DFT results

1. InAl3As4 (No. 215), Mg interstitial defect (Mg_{i}), atomically ordered alloy: DFT-r2SCAN (remark: the guest may have taken a host atom's site) nearest-neighbor Mg-As distance (charge state 0) 2.44 Å